Simulation summary

formula, method, energy relative to the P3m1 structure [meV/atom]
zincblende silicon carbide, PET-OMat-S (machine-learned potential), -543.4